First-principles data

We ran rev-vdW-DF2 on NiCl adsorbed on the Ni (111) facet and found that its minimum Ni-Ni bond length between adsorbate and surface is 2.27 Å, its shortest Cl-Ni distance (adsorbate Cl, surface Ni) is 2.30 Å and its Ni-Cl bond length of the adsorbed species is 2.17 Å.
We ran rev-vdW-DF2 on Ni(CH3NC(CH3)NCH2)(ads) on NiAl(110) (Al/Ni-terminated) and found that its minimum Ni-Ni bond length between adsorbate and surface is 2.26 Å, its shortest Ni-Al distance (adsorbate Ni, surface Al) is 2.32 Å, its shortest C-Ni distance (adsorbate C, surface Ni) is 2.04 Å, its shortest N-Al distance (adsorbate N, surface Al) is 1.88 Å, its longest intra-adsorbate C-N bond length is 1.48 Å and its C–C bond length in the adsorbate is 1.51 Å.